* La1 O1 P1 Zn1 in R-3m, temperature: 300: DFT-r2SCAN lattice thermal conductivity in its best direction at 300 K by the Boltzmann equation in r2SCAN 10.17 W/(m K), lattice thermal conductivity in r2SCAN at 300 K in the worst direction 5.76 W/(m K), ratio of the lattice thermal conductivity in r2SCAN at 300 K in the best direction to that in the worst 1.8, mean lattice thermal conductivity with one isotope of each element at 300 K by the Boltzmann equation in r2SCAN 8.86 W/(m K), mean width of the phonons, as a share of their frequency, in r2SCAN at 300 K 2.2 %, share of the lattice thermal conductivity that is tunnelling between modes at 300 K by the Boltzmann equation in r2SCAN 2 %
* Al1 Cu1 S4 Zn2 in Pmn2_1, temperature: 300: DFT-r2SCAN lattice thermal conductivity in its best direction at 300 K by the Boltzmann equation in r2SCAN 11.14 W/(m K), lattice thermal conductivity in its worst direction at 300 K by the Boltzmann equation in r2SCAN 10.46 W/(m K), ratio of the best direction's lattice thermal conductivity to the worst's at 300 K by the Boltzmann equation in r2SCAN 1.06, mean lattice thermal conductivity with one isotope of each element at 300 K by the Boltzmann equation in r2SCAN 10.84 W/(m K), mean width of the phonons, as a share of their frequency, at 300 K by the Boltzmann equation in r2SCAN 2.3 %, share of the lattice thermal conductivity that is tunnelling between modes at 300 K by the Boltzmann equation in r2SCAN 1 %
* Li2O2 (lithium peroxide) in P-62m, temperature: 300: DFT-r2SCAN lattice thermal conductivity in its best direction at 300 K by the Boltzmann equation in r2SCAN 10.36 W/(m K), mean lattice thermal conductivity with one isotope of each element at 300 K by the Boltzmann equation in r2SCAN 7.99 W/(m K), share of the heat-carrying phonons' scattering that is by four-phonon collisions at 300 K by the Boltzmann equation in r2SCAN 12 %, free path beyond which half of the heat is carried at 300 K by the Boltzmann equation in r2SCAN 7.7 nm
* N1 O1 Se2 Tb3 in C2/m: DFT-r2SCAN lattice thermal conductivity in its best direction at 300 K by the Boltzmann equation in r2SCAN 6.64 W/(m K), free path beyond which half of the heat is carried at 300 K by the Boltzmann equation in r2SCAN 31.2 nm, mean lattice thermal conductivity with one isotope of each element at 300 K by the Boltzmann equation in r2SCAN 4.55 W/(m K), share of the heat-carrying phonons' scattering that is by four-phonon collisions at 300 K by the Boltzmann equation in r2SCAN 11 %
* K1 S2 Tm1 in R-3m, temperature: 300: DFT-r2SCAN lattice thermal conductivity in its best direction at 300 K by the Boltzmann equation in r2SCAN 6.03 W/(m K), mean lattice thermal conductivity with one isotope of each element at 300 K by the Boltzmann equation in r2SCAN 4.98 W/(m K), share of the heat-carrying phonons' scattering that is by four-phonon collisions at 300 K by the Boltzmann equation in r2SCAN 7 %, free path beyond which half of the heat is carried at 300 K by the Boltzmann equation in r2SCAN 27.3 nm
* ZnCN2 (zinc cyanamide) in I-4m2, temperature: 300: DFT-r2SCAN lattice thermal conductivity in its best direction at 300 K by the Boltzmann equation in r2SCAN 11.63 W/(m K), lattice thermal conductivity in r2SCAN at 300 K in the worst direction 7.43 W/(m K), ratio of the lattice thermal conductivity in r2SCAN at 300 K in the best direction to that in the worst 1.6, mean lattice thermal conductivity with one isotope of each element at 300 K by the Boltzmann equation in r2SCAN 10.44 W/(m K), mean width of the phonons, as a share of their frequency, at 300 K by the Boltzmann equation in r2SCAN 2.3 %, free path beyond which half of the heat is carried at 300 K by the Boltzmann equation in r2SCAN 20.1 nm
* Ac1 La1 O2 Te1 in P4/mmm, temperature: 300: DFT-r2SCAN lattice thermal conductivity in its best direction at 300 K by the Boltzmann equation in r2SCAN 8.53 W/(m K), lattice thermal conductivity in r2SCAN at 300 K in the worst direction 1.97 W/(m K), ratio of the lattice thermal conductivity in r2SCAN at 300 K in the best direction to that in the worst 4.3, mean lattice thermal conductivity with one isotope of each element at 300 K by the Boltzmann equation in r2SCAN 6.46 W/(m K), mean width of the phonons, as a share of their frequency, in r2SCAN at 300 K 1.5 %, share of the lattice thermal conductivity that is tunnelling between modes at 300 K by the Boltzmann equation in r2SCAN 3 %
* O6 S1 Sm2 in C2/c, temperature: 300: DFT-r2SCAN lattice thermal conductivity in its best direction at 300 K by the Boltzmann equation in r2SCAN 5.45 W/(m K), mean lattice thermal conductivity with one isotope of each element at 300 K by the Boltzmann equation in r2SCAN 4.34 W/(m K), share of the heat-carrying phonons' scattering that is by four-phonon collisions at 300 K by the Boltzmann equation in r2SCAN 9 %, free path beyond which half of the heat is carried at 300 K by the Boltzmann equation in r2SCAN 12.1 nm
* P1 S1 Y1 in Pnma: DFT-r2SCAN lattice thermal conductivity in its best direction at 300 K by the Boltzmann equation in r2SCAN 8.59 W/(m K), free path beyond which half of the heat is carried at 300 K by the Boltzmann equation in r2SCAN 24.8 nm, mean lattice thermal conductivity with one isotope of each element at 300 K by the Boltzmann equation in r2SCAN 6.41 W/(m K), share of the heat-carrying phonons' scattering that is by four-phonon collisions at 300 K by the Boltzmann equation in r2SCAN 5 %
* Ba2 Ce1 O5 Rb2 in C2, temperature: 300: DFT-r2SCAN lattice thermal conductivity in its best direction at 300 K by the Boltzmann equation in r2SCAN 2.10 W/(m K), lattice thermal conductivity in its worst direction at 300 K by the Boltzmann equation in r2SCAN 1.52 W/(m K), ratio of the best direction's lattice thermal conductivity to the worst's at 300 K by the Boltzmann equation in r2SCAN 1.38, mean lattice thermal conductivity with one isotope of each element at 300 K by the Boltzmann equation in r2SCAN 1.73 W/(m K), mean width of the phonons, as a share of their frequency, at 300 K by the Boltzmann equation in r2SCAN 5.1 %, share of the lattice thermal conductivity that is tunnelling between modes at 300 K by the Boltzmann equation in r2SCAN 17 %
* F6 Ni1 Zn1 in P312, temperature: 300: r²SCAN+U lattice thermal conductivity in its best direction at 300 K by the Boltzmann equation in r2SCAN 8.80 W/(m K), lattice thermal conductivity in its worst direction at 300 K by the Boltzmann equation in r2SCAN 5.61 W/(m K), ratio of the best direction's lattice thermal conductivity to the worst's at 300 K by the Boltzmann equation in r2SCAN 1.57, mean lattice thermal conductivity with one isotope of each element at 300 K by the Boltzmann equation in r2SCAN 6.73 W/(m K), mean width of the phonons, as a share of their frequency, in r2SCAN at 300 K 2.1 %, free path beyond which half of the heat is carried at 300 K by the Boltzmann equation in r2SCAN 19.1 nm
* K1 O2 Rh1 in R-3m, temperature: 300, grain: 20: DFT-r2SCAN lattice thermal conductivity in its best direction at 300 K by the Boltzmann equation in r2SCAN 46.30 W/(m K), mean lattice thermal conductivity with one isotope of each element at 300 K by the Boltzmann equation in r2SCAN 35.66 W/(m K), share of the heat-carrying phonons' scattering that is by four-phonon collisions at 300 K by the Boltzmann equation in r2SCAN 19 %, free path beyond which half of the heat is carried at 300 K by the Boltzmann equation in r2SCAN 51.4 nm
* Au2ScInS4 in P2/m, temperature: 300: DFT-r2SCAN lattice thermal conductivity in its best direction at 300 K by the Boltzmann equation in r2SCAN 10.18 W/(m K), lattice thermal conductivity in r2SCAN at 300 K in the worst direction 3.93 W/(m K), ratio of the lattice thermal conductivity in r2SCAN at 300 K in the best direction to that in the worst 2.6, mean lattice thermal conductivity with one isotope of each element at 300 K by the Boltzmann equation in r2SCAN 6.41 W/(m K), share of the heat-carrying phonons' scattering that is by four-phonon collisions at 300 K by the Boltzmann equation in r2SCAN 13 %, free path beyond which half of the heat is carried at 300 K by the Boltzmann equation in r2SCAN 66.6 nm
* Lu2PtO4 in Cmce, temperature: 300: DFT-r2SCAN lattice thermal conductivity in its best direction at 300 K by the Boltzmann equation in r2SCAN 22.46 W/(m K), mean lattice thermal conductivity with one isotope of each element at 300 K by the Boltzmann equation in r2SCAN 17.27 W/(m K), share of the heat-carrying phonons' scattering that is by four-phonon collisions at 300 K by the Boltzmann equation in r2SCAN 4 %, free path beyond which half of the heat is carried at 300 K by the Boltzmann equation in r2SCAN 46.4 nm
* NdAl3(BO3)4 in R32: DFT-r2SCAN lattice thermal conductivity in its best direction at 300 K by the Boltzmann equation in r2SCAN 10.25 W/(m K), free path beyond which half of the heat is carried at 300 K by the Boltzmann equation in r2SCAN 22.8 nm, mean lattice thermal conductivity with one isotope of each element at 300 K by the Boltzmann equation in r2SCAN 10.17 W/(m K), share of the heat-carrying phonons' scattering that is by four-phonon collisions at 300 K by the Boltzmann equation in r2SCAN 7 %, lattice thermal conductivity along a at 300 K by the Boltzmann equation in r2SCAN 10.25 W/(m K), lattice thermal conductivity along b at 300 K by the Boltzmann equation in r2SCAN 10.25 W/(m K)
* As2 Sr1 Zn2 in P-3m1, temperature: 300, grain: 50: DFT-r2SCAN lattice thermal conductivity in its best direction at 300 K by the Boltzmann equation in r2SCAN 5.77 W/(m K), mean lattice thermal conductivity with one isotope of each element at 300 K by the Boltzmann equation in r2SCAN 5.00 W/(m K), share of the heat-carrying phonons' scattering that is by four-phonon collisions at 300 K by the Boltzmann equation in r2SCAN 7 %, free path beyond which half of the heat is carried at 300 K by the Boltzmann equation in r2SCAN 45.5 nm, share of the lattice thermal conductivity in r2SCAN at 300 K that is left in grains of 50 nm 55 %
* K1 La1 Se2 in P6_3/mmc, temperature: 300: r²SCAN+rVV10 lattice thermal conductivity in its best direction at 300 K by the Boltzmann equation in r2SCAN 5.41 W/(m K), mean lattice thermal conductivity with one isotope of each element at 300 K by the Boltzmann equation in r2SCAN 4.25 W/(m K), share of the heat-carrying phonons' scattering that is by four-phonon collisions at 300 K by the Boltzmann equation in r2SCAN 12 %, free path beyond which half of the heat is carried at 300 K by the Boltzmann equation in r2SCAN 26.6 nm
* La1 O9 Pa3 in P3m1, temperature: 300: DFT-r2SCAN lattice thermal conductivity in its best direction at 300 K by the Boltzmann equation in r2SCAN 5.86 W/(m K), lattice thermal conductivity in its worst direction at 300 K by the Boltzmann equation in r2SCAN 2.79 W/(m K), ratio of the best direction's lattice thermal conductivity to the worst's at 300 K by the Boltzmann equation in r2SCAN 2.10, mean lattice thermal conductivity with one isotope of each element at 300 K by the Boltzmann equation in r2SCAN 4.84 W/(m K), mean width of the phonons, as a share of their frequency, at 300 K by the Boltzmann equation in r2SCAN 2.6 %, share of the lattice thermal conductivity that is tunnelling between modes at 300 K by the Boltzmann equation in r2SCAN 11 %
* orthorhombic NaTaO3 in Pnma, temperature: 300: DFT-r2SCAN lattice thermal conductivity in its best direction at 300 K by the Boltzmann equation in r2SCAN 4.62 W/(m K), mean lattice thermal conductivity with one isotope of each element at 300 K by the Boltzmann equation in r2SCAN 4.42 W/(m K), share of the heat-carrying phonons' scattering that is by four-phonon collisions at 300 K by the Boltzmann equation in r2SCAN 15 %, free path beyond which half of the heat is carried at 300 K by the Boltzmann equation in r2SCAN 7.2 nm
* YVO4 (yttrium orthovanadate) in I4_1/amd, temperature: 300: DFT-r2SCAN lattice thermal conductivity in its best direction at 300 K by the Boltzmann equation in r2SCAN 11.29 W/(m K), mean lattice thermal conductivity with one isotope of each element at 300 K by the Boltzmann equation in r2SCAN 9.19 W/(m K), share of the heat-carrying phonons' scattering that is by four-phonon collisions at 300 K by the Boltzmann equation in r2SCAN 8 %, free path beyond which half of the heat is carried at 300 K by the Boltzmann equation in r2SCAN 23.8 nm
* NaAuO2 (sodium aurate) in C2/m, temperature: 300: DFT-r2SCAN lattice thermal conductivity in its best direction at 300 K by the Boltzmann equation in r2SCAN 43.97 W/(m K), lattice thermal conductivity in r2SCAN at 300 K in the worst direction 3.74 W/(m K), ratio of the lattice thermal conductivity in r2SCAN at 300 K in the best direction to that in the worst 11.8, mean lattice thermal conductivity with one isotope of each element at 300 K by the Boltzmann equation in r2SCAN 17.86 W/(m K), mean width of the phonons, as a share of their frequency, in r2SCAN at 300 K 2.5 %, share of the lattice thermal conductivity that is tunnelling between modes at 300 K by the Boltzmann equation in r2SCAN 1 %
* baddeleyite-type tantalum oxynitride, temperature: 300: DFT-r2SCAN lattice thermal conductivity in its best direction at 300 K by the Boltzmann equation in r2SCAN 24.85 W/(m K), mean lattice thermal conductivity with one isotope of each element at 300 K by the Boltzmann equation in r2SCAN 24.13 W/(m K), share of the heat-carrying phonons' scattering that is by four-phonon collisions at 300 K by the Boltzmann equation in r2SCAN 3 %, free path beyond which half of the heat is carried at 300 K by the Boltzmann equation in r2SCAN 69.8 nm
* Cs2PdSb2 in Cmcm, temperature: 300: r²SCAN+rVV10 lattice thermal conductivity in its best direction at 300 K by the Boltzmann equation in r2SCAN 0.57 W/(m K), lattice thermal conductivity in its worst direction at 300 K by the Boltzmann equation in r2SCAN 0.27 W/(m K), ratio of the best direction's lattice thermal conductivity to the worst's at 300 K by the Boltzmann equation in r2SCAN 2.09, mean lattice thermal conductivity with one isotope of each element at 300 K by the Boltzmann equation in r2SCAN 0.39 W/(m K), mean width of the phonons, as a share of their frequency, at 300 K by the Boltzmann equation in r2SCAN 5.3 %, share of the lattice thermal conductivity that is tunnelling between modes at 300 K by the Boltzmann equation in r2SCAN 20 %
* O3-NaScO2, temperature: 300: DFT-r2SCAN lattice thermal conductivity in its best direction at 300 K by the Boltzmann equation in r2SCAN 15.41 W/(m K), lattice thermal conductivity in its worst direction at 300 K by the Boltzmann equation in r2SCAN 6.92 W/(m K), ratio of the best direction's lattice thermal conductivity to the worst's at 300 K by the Boltzmann equation in r2SCAN 2.23, mean lattice thermal conductivity with one isotope of each element at 300 K by the Boltzmann equation in r2SCAN 12.58 W/(m K), mean width of the phonons, as a share of their frequency, at 300 K by the Boltzmann equation in r2SCAN 1.7 %, free path beyond which half of the heat is carried at 300 K by the Boltzmann equation in r2SCAN 15.6 nm
* MgF2 in Pa-3, temperature: 300: DFT-r2SCAN lattice thermal conductivity in its best direction at 300 K by the Boltzmann equation in r2SCAN 9.76 W/(m K), lattice thermal conductivity in its worst direction at 300 K by the Boltzmann equation in r2SCAN 9.76 W/(m K), ratio of the best direction's lattice thermal conductivity to the worst's at 300 K by the Boltzmann equation in r2SCAN 1.00, mean lattice thermal conductivity with one isotope of each element at 300 K by the Boltzmann equation in r2SCAN 9.86 W/(m K), mean width of the phonons, as a share of their frequency, in r2SCAN at 300 K 1.7 %, share of the lattice thermal conductivity that is tunnelling between modes at 300 K by the Boltzmann equation in r2SCAN 9 %
* kesterite-type copper zinc silicon selenide, temperature: 300: DFT-r2SCAN lattice thermal conductivity in its best direction at 300 K by the Boltzmann equation in r2SCAN 5.07 W/(m K), mean lattice thermal conductivity with one isotope of each element at 300 K by the Boltzmann equation in r2SCAN 5.05 W/(m K), share of the heat-carrying phonons' scattering that is by four-phonon collisions at 300 K by the Boltzmann equation in r2SCAN 12 %, free path beyond which half of the heat is carried at 300 K by the Boltzmann equation in r2SCAN 147.8 nm
* Al2 Ba1 Ge2 O8 in P-31c, temperature: 300: DFT-r2SCAN lattice thermal conductivity in its best direction at 300 K by the Boltzmann equation in r2SCAN 4.67 W/(m K), mean lattice thermal conductivity with one isotope of each element at 300 K by the Boltzmann equation in r2SCAN 3.73 W/(m K), share of the heat-carrying phonons' scattering that is by four-phonon collisions at 300 K by the Boltzmann equation in r2SCAN 8 %, free path beyond which half of the heat is carried at 300 K by the Boltzmann equation in r2SCAN 7.1 nm
* SrLaGaO4 (strontium lanthanum gallate) in I4mm, temperature: 300: DFT-r2SCAN lattice thermal conductivity in its best direction at 300 K by the Boltzmann equation in r2SCAN 4.17 W/(m K), mean lattice thermal conductivity with one isotope of each element at 300 K by the Boltzmann equation in r2SCAN 4.07 W/(m K), share of the heat-carrying phonons' scattering that is by four-phonon collisions at 300 K by the Boltzmann equation in r2SCAN 14 %, free path beyond which half of the heat is carried at 300 K by the Boltzmann equation in r2SCAN 45.1 nm
* B2 Ca2 Mg1 O6 in C2/m: DFT-r2SCAN lattice thermal conductivity in its best direction at 300 K by the Boltzmann equation in r2SCAN 3.86 W/(m K), free path beyond which half of the heat is carried at 300 K by the Boltzmann equation in r2SCAN 4.6 nm, mean lattice thermal conductivity with one isotope of each element at 300 K by the Boltzmann equation in r2SCAN 3.67 W/(m K), share of the heat-carrying phonons' scattering that is by four-phonon collisions at 300 K by the Boltzmann equation in r2SCAN 21 %
* Cs1 Ga2 In3 Te8 in C2/m, temperature: 300: r²SCAN+rVV10 lattice thermal conductivity in its best direction at 300 K by the Boltzmann equation in r2SCAN 1.26 W/(m K), lattice thermal conductivity in its worst direction at 300 K by the Boltzmann equation in r2SCAN 0.27 W/(m K), ratio of the best direction's lattice thermal conductivity to the worst's at 300 K by the Boltzmann equation in r2SCAN 4.64, mean lattice thermal conductivity with one isotope of each element at 300 K by the Boltzmann equation in r2SCAN 0.66 W/(m K), mean width of the phonons, as a share of their frequency, in r2SCAN with dispersion forces at 300 K 4.4 %, share of the lattice thermal conductivity that is tunnelling between modes in r2SCAN with dispersion forces at 300 K 20 %
* As2 Li3 Y1 in P-3m1: DFT-r2SCAN lattice thermal conductivity in its best direction at 300 K by the Boltzmann equation in r2SCAN 4.83 W/(m K), free path beyond which half of the heat is carried at 300 K by the Boltzmann equation in r2SCAN 25.4 nm, mean lattice thermal conductivity with one isotope of each element at 300 K by the Boltzmann equation in r2SCAN 4.69 W/(m K), share of the heat-carrying phonons' scattering that is by four-phonon collisions at 300 K by the Boltzmann equation in r2SCAN 12 %, share of the lattice thermal conductivity in r2SCAN at 300 K that is left in grains of 50 nm 64 %
* LuAlO3 in Pnma, temperature: 300: DFT-r2SCAN lattice thermal conductivity in its best direction at 300 K by the Boltzmann equation in r2SCAN 11.83 W/(m K), mean lattice thermal conductivity with one isotope of each element at 300 K by the Boltzmann equation in r2SCAN 11.23 W/(m K), share of the heat-carrying phonons' scattering that is by four-phonon collisions at 300 K by the Boltzmann equation in r2SCAN 5 %, free path beyond which half of the heat is carried at 300 K by the Boltzmann equation in r2SCAN 93.0 nm